Q: What does BEEF-vdW on rescaled rev-vdW-DF2 geometries give for migration of the H atom deeper into Mo at its (100) surface (most weakly bound H adatom at a coverage of 10.1 atoms/nm² (8 per cell), the rest remaining adsorbed, from its most stable surface site to its most stable subsurface site within 2.15 Å of the surface) (remark: not checked against measurements; the saddle leads to a state with another adatom moved)?
A: The overall electronic energy barrier (w/o ZPVE) is 0.91 eV.

Q: What does r2SCAN+rVV10 on rescaled rev-vdW-DF2 geometries give for migration of the O atom deeper into Ru at its (0001) surface (most weakly bound O adatom at a coverage of 10.5 atoms/nm² (6 per cell), the rest remaining adsorbed, from its most stable surface site to its most stable subsurface site within 2.15 Å of the surface) (remark: not checked against measurements)?
A: The overall electronic energy barrier (w/o ZPVE) is 3.89 eV.

Task: estimate the ωB97M-V//r2SCAN+rVV10 result for the ligand transfer F* + Si(CH3)3(NMe2) → NMe2* + SiF(CH3)3, which hands NMe2 to a top Al atom (originally bonded to 5 F) on α-AlF3(01-12) at its fivefold site (1.92 nm² cell) (remark: r2SCAN+rVV10 missed its lab check on barriers; the product has a lower form).
Answer: E$_{a}$,overall (largest rise from any state to a later one, incl. desorption) 2.59 eV

Task: estimate the HSE06-D3(BJ)//r2SCAN+rVV10 result for the etch step *OH + *OH → *O + H2O(g) (H2O forming from OH and a neighbouring OH; once the site has reacted with 2 HCl) on adsorbate-free bixbyite In$_{2}$O$_{3}$(111) (lateral cell size: 1.78 nm²) (remark: not checked against measurements; a better way to the gas may need less; the initial surface may have a lower form).
Answer: effective activation energy E$_{a}$,eff (largest rise from any state to any subsequent state, desorption included) 2.66 eV